First-principles data

Compound	Symmetry	Case	Functional	Remark	Result
B2 TiCo	Pm-3m	-2.25% uniaxial strain along [111], other dimensions held	AM05	doubtful	ΔE vs. the undeformed cell 5.797 meV/atom; uniaxial stress (+ tensile, − compressive) -7.113 GPa
Fe3Co2Ni	Cmmm	+1.5% biaxial strain in the (010) plane, other dimensions held	MACE-MPA-0 (machine-learned potential)	-	ΔE vs. the undeformed cell 7.286 meV/atom; avg. in-plane stress (+ = tension) 6.454 GPa
PdS2	Pbca	-1% uniaxial strain along [001]	PBE+D3(BJ)	doubtful: the k-mesh, or the interpolation on it, may be too coarse	ΔE vs. the undeformed cell 0.156 meV/atom; uniaxial stress (+ tensile, − compressive) -0.286 GPa
In3GaSe3S	P3m1	-4.5% biaxial strain in the (0001) plane, other dimensions held	PET-OMat-S+D3(BJ) (machine-learned potential)	-	ΔE vs. the undeformed cell 35.82 meV/atom; avg. in-plane stress (+ = tension) -5.129 GPa
Ga4PAsSb2	Pm	-2.4% uniaxial strain along [100]	DFT-PBE	-	ΔE vs. the undeformed cell 3.035 meV/atom; uniaxial stress (+ tensile, − compressive) -1.490 GPa
Y2HfTiO7	Cm	+1% biaxial strain in the (100) plane, other dimensions held	PET-OMAD-S (machine-learned potential)	-	ΔE vs. the undeformed cell 2.149 meV/atom; avg. in-plane stress (+ = tension) 2.253 GPa
TaVO5	P21/m	+2.4% shear strain between [100] and [010]	PET-OMAD-S+D3(BJ) (machine-learned potential)	doubtful: the cells may differ in a second way, such as a distortion that only some of them made, so their differences needn't come from the stated change	ΔE vs. the undeformed cell 1.226 meV/atom; σ_shear 1.513 GPa
ordered Mg0.5Zn0.5O	Pm	-1% biaxial strain in the (010) plane	PET-OMAD-S (machine-learned potential)	-	ΔE vs. the undeformed cell 1.179 meV/atom; avg. in-plane stress (+ = tension) -1.555 GPa
CdMn4S5	R-3m	+0.75% biaxial strain in the (0001) plane	DFT-PBEsol	doubtful	ΔE vs. the undeformed cell 0.598 meV/atom
Cu4In3AlO8	C2/m	+0.75% biaxial strain in the (001) plane	SevenNet-l3i5 (machine-learned potential)	-	ΔE vs. the undeformed cell 1.084 meV/atom; avg. in-plane stress (+ = tension) 1.748 GPa
TiTaNi2Al4	Pmm2	+2.25% shear strain between [001] and [010]	SevenNet-0 (machine-learned potential)	doubtful: it relaxed to a cell whose proportions differ from the given one's by over 8%	ΔE vs. the undeformed cell 0.518 meV/atom; σ_shear 0.514 GPa
Ga3Al3P2As4	P3m1	+3.38% shear strain between [1-100] and [0001]	GFN1-xTB (tight binding)	-	ΔE vs. the undeformed cell 2.048 meV/atom; σ_shear 0.862 GPa
Ni4AgZn5	P4/mmm	-1.5% uniaxial strain along [110]	PET-OMat-S (machine-learned potential)	-	ΔE vs. the undeformed cell 0.634 meV/atom; uniaxial stress (+ tensile, − compressive) -1.148 GPa
CuAlI4	-	2D sheet, +0.5% biaxial strain in its plane	MACE-MPA-0 (machine-learned potential)	-	ΔE vs. the undeformed cell 0.292 meV/atom; mean in-plane stress (σxx + σyy)/2 (negative in compression) 0.195 N/m
CsRbSc2Se4	C2/m	-0.5% uniaxial strain along [001]	SevenNet-0 (machine-learned potential)	-	ΔE vs. the undeformed cell 0.111 meV/atom; uniaxial stress (+ tensile, − compressive) -0.242 GPa
cubic BaTiO3	Pm-3m	+0.75% shear strain between [001] and [110]	DFT-PBEsol	-	ΔE vs. the undeformed cell 0.268 meV/atom; σ_shear 0.955 GPa